Simulation summary

| Compound | Space group | Case | Functional | Remark | Result |
|---|---|---|---|---|---|
| wurtzite AlN | P63mc | Zn on Al's site next to Zr on Al's site, charge -1, spin 1/2, about Cs symmetry, nucleus: Al with 4 N at 1.84 to 1.90 Å, 3.26 Å from the atom with the most spin, mean of 2 alike | HSE06 hybrid DFT | the isotropic part lacks core polarization | smallest-magnitude principal component of A(²⁷Al) 12.5 MHz; principal ²⁷Al hyperfine coupling of second-largest magnitude 13.2 MHz; aluminum-27 A-tensor principal value with the largest magnitude 16.4 MHz |
| low quartz (SiO2) | - | S on the O site neighboring a Si-site vacancy (S(O)–V(Si)), charge -1, spin 1/2, about C1 symmetry, nucleus: S with 1 O at 1.63 Å and 1 Si at 2.26 Å, part of the defect and with the most spin | HSE06 hybrid DFT | this charge is never the stable one; the isotropic part lacks core polarization | smallest-magnitude principal value of the ³³S hyperfine tensor 7.37 MHz; principal component of A(³³S) with the second-largest magnitude 12.1 MHz; ³³S principal hyperfine coupling constant of largest magnitude 204 MHz |
| aminated monoclinic HfO2(001), with 3.8 bridging NH2 and 3.8 bridging OH per nm² | - | reaction N-H* + SiH3(NiPr2) → N-SiH3* + HNiPr2 (first ligand exchange), computational cell spanning 1.06 nm^2 | r2SCAN+rVV10 | - | d(Si–N) of the new bond in the product 1.74 Å |
| gas-phase ligand exchange MoCp2Cl2 + SiH3N(CH3)2 → Mo(N(CH3)2)Cp2Cl + SiH3Cl | - | - | PBE0-D3(BJ)//ωB97X-D3(BJ) | not checked against measurements; part of the path wasn't followed, so the barrier may be higher | TS enthalpy at 298 K relative to separated reactants (singlet pathway, step 1 of 2) 140.4 kJ/mol |
| threefold-coordinated Si with two O and one Si neighbours and an unpaired dangling bond, near the SiO2/Si(111) interface | - | 1.4 Å into the amorphous SiO2 from interface 1, total charge -1, reaction: Si-H + H in a bond of the channel → bare Si + H2 | HISS | one path at one site in one model; the bonds that change differ from those named; a lower spin state wasn't relaxed; the same calculation in HSE06 missed its lab check | activation barrier in the forward direction 1.94 eV; energy of the transition state relative to the final state 0.41 eV; total-energy change from initial to final state 1.54 eV |
| interstitial H atom near the interface of a Si3N4 layer on Si(111) | - | 3.1 Å from interface 2 in a-Si3N4, bonded to 2 Si for q = +1 and to 1 Si for q = -1 | HSE06 hybrid DFT | one site in one model; its depth differs with its charge | total spin moment in charge state -1 0.00 Bohr magnetons; shortest bond length of the H atom, to Si, charge state -1 1.455 Å; net atomic charge on the H atom from IAO population analysis, charge state -1 -0.14 e |
| an O vacancy near the interface of orthorhombic HfO2(100) on amorphous Al2O3 | - | 1.0 Å into the amorphous Al2O3 from interface 2, at a site bonded to 2 Al + 1 Hf | HSE06 hybrid DFT | one site in one model; this method missed its lab check | isotropic hyperfine coupling constant A_iso of the 27Al nucleus with the most spin density, charge state +1 618.5 MHz |
| amorphous mixed oxide of indium, gallium and zinc in the atomic proportions 1:3:6 | - | Zn atom (bonded to 4 O; 3.54 Å from the defect) at an O vacancy (charge 0; the missing O was bonded to 4 Zn; nearest metals Zn at 1.6 Å, Zn at 1.8 Å, Zn at 1.9 Å, Zn at 2.6 Å and Ga at 3.5 Å) | r2SCAN meta-GGA | not checked against measurements; a learned potential made the glass; with the core hole its sign may differ | initial-state Zn 1s core-level binding energy shift relative to the Zn average in the defect-free film -0.41 eV; Zn 1s binding energy shift in the initial-state approximation, relative to the same atom without the defect 0.01 eV |